DFT results

With DFT-r2SCAN, we obtain for one additional F atom incorporated in an amorphous Ti$_{35}$Al$_{15}$N$_{50}$ matrix (mean over cells, at the highest saddle of the easiest endless path) (remark: a learned potential made the glass) a distance from F to the nearest host atom of 1.91 Å and a coordination number of F of 4. With DFT-r2SCAN, we obtain for an extra F atom in amorphous TaN (mean over cells, at the most stable site) (remark: a learned potential made the glass) a distance from F to the nearest host atom of 2.14 Å and a coordination number of F of 3.3. With DFT-r2SCAN, we obtain for an extra F atom in amorphous WSi2 (mean over cells, at the highest saddle of the easiest endless path) (remark: a learned potential made the glass) a distance from F to the nearest host atom of 1.72 Å and a coordination number of F of 2. Calculations on one additional F atom incorporated in an amorphous TiN matrix (lowest-energy site, averaged over cells) with DFT-r2SCAN (remark: a most stable site has a host atom moved to another place, and a lower one may have been missed; a learned potential made the glass) yield a distance from F to the nearest host atom of 2.06 Å and a coordination number of F of 3.